Task: estimate the optB86b-vdW result for a neutral O interstitial in 1T-PtSe2 (P-3m1) (27-atom cell, Se-rich) (remark: doubtful: it includes the strain energy of another functional's geometry).
Answer: defect formation energy -0.14 eV